Computed values

SrPdCu$_{4}$ (F-43m, cubic) was studied in r2SCAN, where its closest Cu–Cu contact distance equals 2.50 Å, its distance between the nearest palladium and copper atoms equals 2.97 Å and its distance between the nearest strontium and copper atoms equals 2.98 Å.
Within r2SCAN+rVV10, RbMgPuSe3 (Cmcm) is found to have a distance between the nearest magnesium and selenium atoms of 2.53 Å, a distance between the nearest plutonium and selenium atoms of 2.94 Å and a distance between the nearest rubidium and selenium atoms of 3.47 Å.
potassium hexaiodoplatinate (K$_{2}$PtI$_{6}$) (P4/mnc, tetragonal) was studied in r2SCAN+rVV10, where its distance between the nearest platinum and iodine atoms equals 2.69 Å and its distance between the nearest potassium and iodine atoms equals 3.62 Å.
SrScZn$_{17}$ (R3m, rhombohedral) was studied in r2SCAN, where its closest Zn–Zn contact distance equals 2.54 Å, its distance between the nearest scandium and zinc atoms equals 2.97 Å and its distance between the nearest strontium and zinc atoms equals 3.17 Å.
Within r2SCAN, Ti$_{6}$CON (P4$_{2}$nm, tetragonal) is found to have a distance between the nearest titanium and carbon atoms of 2.07 Å, a distance between the nearest titanium and nitrogen atoms of 2.07 Å and a distance between the nearest titanium and oxygen atoms of 2.09 Å.
Within r2SCAN+rVV10, ordered Cs$_{0.5}$Li$_{0.5}$GaI$_{4}$ (R-3, rhombohedral) is found to have a distance between the nearest gallium and iodine atoms of 2.55 Å, a distance between the nearest lithium and iodine atoms of 3.00 Å and a distance between the nearest cesium and iodine atoms of 4.13 Å.
Within r2SCAN, Ag$_{2}$NbO$_{2}$(PO$_{4}$) (C2/m, monoclinic) is found to have a distance between the nearest phosphorus and oxygen atoms of 1.52 Å, a distance between the nearest niobium and oxygen atoms of 1.78 Å and a distance between the nearest silver and oxygen atoms of 2.27 Å.
Within r2SCAN+rVV10, La$_{3}$ONTe$_{2}$ (Pnma, orthorhombic) is found to have a distance between the nearest lanthanum and nitrogen atoms of 2.23 Å, a distance between the nearest lanthanum and oxygen atoms of 2.33 Å and a distance between the nearest lanthanum and tellurium atoms of 3.22 Å.
europium digermanide (EuGe$_{2}$) (Cmmm, orthorhombic) was studied in r2SCAN, where its closest Ge–Ge contact distance equals 2.49 Å and its distance between the nearest europium and germanium atoms equals 3.19 Å.
Th$_{2}$Au$_{3}$Zn (Imm2, orthorhombic) was studied in r2SCAN, where its distance between the nearest gold and zinc atoms equals 2.60 Å, its closest Au–Au contact distance equals 2.81 Å and its distance between the nearest thorium and gold atoms equals 3.14 Å.
Ca$_{2}$Y$_{2}$Pt$_{3}$ (R-3m, rhombohedral) was studied in r2SCAN, where its distance between the nearest yttrium and platinum atoms equals 2.93 Å and its distance between the nearest calcium and platinum atoms equals 3.05 Å.
Within r2SCAN, Rh$_{3}$In$_{2}$Sb (Cmcm, orthorhombic) is found to have a distance between the nearest rhodium and antimony atoms of 2.58 Å and a distance between the nearest rhodium and indium atoms of 2.74 Å.
Within r2SCAN+rVV10, KAgCl2 (P21/c) is found to have a distance between the nearest silver and chlorine atoms of 2.50 Å and a distance between the nearest potassium and chlorine atoms of 3.11 Å.
Fe6BC (Pmc21) was studied in r2SCAN, where its distance between the nearest iron and carbon atoms equals 2.02 Å and its distance between the nearest iron and boron atoms equals 2.06 Å.
CaNi$_{4}$As$_{2}$ (P4$_{2}$/mnm, tetragonal) was studied in r2SCAN, where its distance between the nearest nickel and arsenic atoms equals 2.37 Å and its distance between the nearest calcium and arsenic atoms equals 2.87 Å.
TiAgAl (Cmcm) was studied in r2SCAN, where its closest Al–Al contact distance equals 2.77 Å, its closest Ti–Ti contact distance equals 2.79 Å and its distance between the nearest silver and aluminum atoms equals 2.80 Å.